DFT results

Calculations on orthorhombic Mg5VRh6 in Cmmm with r2SCAN meta-GGA yield an unscreened free-electron (Drude) plasma energy of 4.77 eV, an unscreened plasma energy (minimum over polarisation directions) of 4.62 eV, a position of the lowest plasmon resonance of 7.75 eV, a Q_LSP (−ε′/ε″) at 633 nm of 0.04, a solar absorptance of an opaque sample of 37 % and a T_vis of a 10 nm film of 17 %. Calculations on tetragonal ZrTi2PtN in P4/mmm with r2SCAN meta-GGA yield an unscreened free-electron (Drude) plasma energy of 3.61 eV, a position of the lowest plasmon resonance of 13.49 eV, a solar absorptance of an opaque sample of 46 %, a T_vis of a 10 nm film of 27 %, a width of the photon-energy range with hyperbolic dispersion of 0.00 eV and an average interband dielectric loss factor ε″ over the 800–2500 nm band of 31.